{"compound": "amorphous SiO2 between TiN(001) electrodes with 1.7 more O per nm²", "system": "Ti atom (bonded to 1 O at 1.78 Å and 5 N at 2.08 to 2.38 Å; bonded to the added O; 0.3 Å outside the electrode's outer plane) at interstitial O (2.0 Å into the amorphous SiO2 from the electrode's outer plane) in a stack", "method": "PBEsol ΔSCF on r2SCAN geometries", "remark": "atoms' shifts narrowly missed their lab check; one small model of the interface", "binding energy of the titanium 2p3/2 core level from the Fermi energy, calibrated using one experimental line [eV]": 456.35, "Ti 2p core-level shift relative to the mean binding energy inside the defect-free electrode [eV]": 0.80, "Ti 2p initial-state shift with respect to the average binding energy in the electrode interior of the defect-free stack [eV]": 0.55, "core-hole relaxation part of the Ti 2p chemical shift with respect to the average line inside the electrode in the pristine structure [eV]": 0.25}
{"compound": "clean (100)-oriented TiN surface", "system": "surface Ti atom (bonded to 5 N and H, and to C of the adsorbate; 0.1 Å below the adsorbate-free surface's top heavy atom) beside intact adsorbed (benzene)(1,3-cyclohexadiene)ruthenium, coverage = 0.86/nm2", "method": "PBEsol ΔSCF on r2SCAN+rVV10 geometries", "remark": "its lab check passed, but had no case like this; partly dissociated, with a bond stretched by over 18%; its calibration, in a metal, may not carry over", "binding energy Eb of the titanium 2p3/2 level with respect to the Fermi energy after calibration to one experimental line [eV]": 454.92}
{"compound": "bare C54-phase TiSi₂(001)", "system": "surface Ti atom (bonded to H and 8 Si; 0.1 Å above the adsorbate-free surface's top heavy atom) beside intact adsorbed SiH4, coverage = 0.64/nm2", "method": "PBEsol ΔSCF on r2SCAN+rVV10 geometries", "remark": "its lab check passed, but had no case like this; the thin slab distorts; the surface is metastable, as it has a lower form; its calibration, in a metal, may not carry over", "binding energy Eb of the titanium 2p3/2 level with respect to the Fermi energy after calibration to one experimental line [eV]": 453.89}
{"compound": "monoclinic HfO2(010) between TiN(001) electrodes with 7.5 more O per nm²", "system": "Ti atom (bonded to 3 O at 1.83 to 1.98 Å and 2 N at 2.05 to 2.08 Å; 0.8 Å outside the electrode's outer plane) in a stack", "method": "PBEsol ΔSCF on r2SCAN geometries", "remark": "atoms' shifts narrowly missed their lab check; one small model of the interface", "binding energy of the titanium 2p3/2 core level from the Fermi energy, calibrated using one experimental line [eV]": 456.64, "EB(Ti 2p) − mean EB(Ti 2p, electrode interior) [eV]": 1.06, "Ti 2p core-level shift in the initial-state approximation, referenced to the mean line inside the electrode [eV]": 0.77, "Ti 2p ΔBE (screening contribution, vs. electrode-interior average) [eV]": 0.29}